Calculated properties

Compound & Space group & System & Theory & Result \\
\hline
TaZrC$_{2}$(1 0 1) surface & P4/nmm, tetragonal & 9.1 Å thick layer & HLE17 & DOS within ~0.2 eV of E$_{F}$ 0.270 states/eV per atom \\
Zn$_{2}$Ni$_{3}$La & - & (110)-oriented slab, film thickness ~12 Å, plane indexed on the ordered lattice & PBEsol & DOS within ~0.2 eV of E$_{F}$ 0.671 states/eV per atom \\
Mn3Ga4 & R-3m & (10-11) surface, 10.6 Å film & r²SCAN & DOS within ~0.2 eV of E$_{F}$ 0.486 states/eV per atom; spin polarisation near the Fermi level -25.73 %; maximum spin magnetic moment on a single atom 4.001 μ_B \\
Al$_{5}$CuCo$_{2}$Ru$_{2}$(1 1 0) surface & P4/mmm, tetragonal & 6.3 Å thick layer & HSE06 & DOS within ~0.2 eV of E$_{F}$ 0.311 states/eV per atom \\